Computed values

At the optB86b-vdW level, Fe3Co4Mn3 in P3m1 shows a density of states within about 0.2 eV of the Fermi energy of 1.610 states/eV per atom, a degree of spin polarisation around E_F of -39.51 % and a largest local spin magnetic moment μ_spin of 3.036 μB.
According to SCAN, HfTa6Nb2 in #164 has a density of states within about 0.2 eV of the Fermi energy of 1.304 states/eV per atom.
According to DFT (r2SCAN), Sc3Au2Hg in #123 has a density of states within about 0.2 eV of the Fermi energy of 0.615 states/eV per atom.
According to BEEF-vdW, In2Sb2S3Te3 in P2/m (remark: doubtful) has a density of states within about 0.2 eV of the Fermi energy of 0.289 states/eV per atom.
At the hybrid DFT (HSE06) level, NdIrAs in I41md (on the lattice of NdIrP) shows a density of states within about 0.2 eV of the Fermi energy of 0.400 states/eV per atom, a degree of spin polarisation around E_F of 3.07 % and a largest local spin magnetic moment μ_spin of 2.875 μB.
At the MS-B86bl level, TiVSi in #129 shows a density of states within about 0.2 eV of the Fermi energy of 0.553 states/eV per atom.
According to DFT (r2SCAN), Hf3FeIr2 in #123 (biaxially strained by -1.2% in the (001) plane) (remark: doubtful) has a density of states within about 0.2 eV of the Fermi energy of 0.510 states/eV per atom.
At the SCAN level, ZrPdAuIn in #216 shows a density of states within about 0.2 eV of the Fermi energy of 0.407 states/eV per atom and an average band velocity magnitude at E_F of 6.424 10⁵ m/s.
At the DFT (PBEsol) level, Rb2VBr5 in #107 (uniaxial ε_[001] = -2.4%, ε_⊥ = 0) (remark: doubtful: the average over energy may be far from the value at the Fermi level itself, and can even change the other way) shows a density of states within about 0.2 eV of the Fermi energy of 0.812 states/eV per atom.
At the rev-vdW-DF2 level, Pd3TeSSe4 in #156 (biaxially strained by +1.5% in the (0001) plane) shows a density of states within about 0.2 eV of the Fermi energy of 0.449 states/eV per atom, a total energy per atom referenced to zero strain of 3.578 meV per atom and an avg. in-plane stress (+ = tension) of 1.880 GPa.
At the hybrid DFT (HSE06) level, Ti4CoAl3 in #8 (biaxially strained by -0.5% in the (001) plane) shows a density of states within about 0.2 eV of the Fermi energy of 0.516 states/eV per atom, a total energy per atom referenced to zero strain of 0.409 meV per atom and an avg. in-plane stress (+ = tension) of -0.870 GPa.
According to DFT (r2SCAN), Cr2W5 in #12 has a density of states within about 0.2 eV of the Fermi energy of 0.467 states/eV per atom.
At the BEEF-vdW level, CSe2 in P-3m1 shows a density of states within about 0.2 eV of the Fermi energy of 0.634 states/eV per atom, an average band velocity magnitude at E_F of 5.703 10⁵ m/s and a ΔE relative to Cmce of 867.2 meV per atom.
According to rev-vdW-DF2, Mg2Sc6O in #225 (biaxially strained by -3% in the (110) plane) has a density of states within about 0.2 eV of the Fermi energy of 1.072 states/eV per atom.
At the SCAN level, LaZrAgN in #63 (biaxially strained by +2% in the (100) plane) shows a density of states within about 0.2 eV of the Fermi energy of 0.517 states/eV per atom.
At the rMS-RPBEl level, Ge3Si4C3 in #160 (uniaxial strain ∥ [11-20]: +1.5%) shows a density of states within about 0.2 eV of the Fermi energy of 0.122 states/eV per atom.